Simulation summary

With r²SCAN+rVV10, we obtain for TlIn2I3(21-32) (P-3m1) a surface energy of 0.23 J/m².

Calculations on Pt5SbSe3(012) (Pc) with r²SCAN yield a surface energy of 0.93 J/m².

With r²SCAN, we obtain for FeNiSi4(103) (I41/amd) (non-spin-polarized) a surface energy of 1.85 J/m².

With r²SCAN+rVV10, we obtain for ZnIn22SnO32(10-11) (R3m) a surface energy of 0.75 J/m².

Calculations on KMg2ScSe2S2(01-14) (P-3m1) with r²SCAN yield a surface energy of 0.54 J/m².

Calculations on Er2SiO4Se(100) (Pbcm) (alternative termination) with r²SCAN yield a surface energy of 0.81 J/m².

Calculations on chalcopyrite cadmium germanium phosphide(103) (I-42d) with r²SCAN yield a surface energy of 0.78 J/m².

Calculations on La6Mg23Si(111) (Fm-3m) with r²SCAN yield a surface energy of 0.87 J/m².

With GGA-PBEsol, we obtain for Ca2Mo2C3(10-1) (C2/m) a surface energy of 1.52 J/m².

Calculations on the (021) surface of TiSi39C40 (Pmm2) with r²SCAN (remark: may be polar) yield a surface energy of 3.87 J/m².

With r²SCAN+rVV10, we obtain for Te4S(11-21) (P3221) a surface energy of 0.29 J/m².

Experiment gives Zr (α (hcp), P63/mmc) a mean surface energy of 1.9 J/m². Calculations on hexagonal close-packed zirconium(0001) with r²SCAN+D4 yield a surface energy of 1.83 J/m².